## B2 IrGa, compare: structure
LDA against the same structure relaxed again results
E − E_ref (LDA, ref: lower-energy structure in the trial report): 7 meV atom⁻¹